Calculated properties

| crystal | case | method | remark | energy of mixing from Sb3GaSe4Te2 and Sb3GaS4Te2 as such sheets [meV/atom] |
|---|---|---|---|---|
| Sb<sub>3</sub>GaSeS<sub>3</sub>Te<sub>2</sub> | two-dimensional (2D) nanosheet | DFT-LDA | doubtful: it includes the strain energy of another functional's geometry | 14.53 |
| Sb<sub>3</sub>GaSe<sub>3</sub>STe<sub>2</sub> | two-dimensional (2D) nanosheet | PET-MAD-S 1.6 (machine-learned potential) | doubtful: it relaxed to a cell whose proportions differ from the given one's by over 8% | -5.380 |